Computed values

MGGAC gives IrRuSrO₆ in P312 (remark: doubtful) a highest spin moment of any atom of 1.872 μB.
DD-PBE0 gives Ca2MgPAs in Cmc21 (+2.4% biaxial strain in the (010) plane) a calculated band-gap energy of 1.91 eV.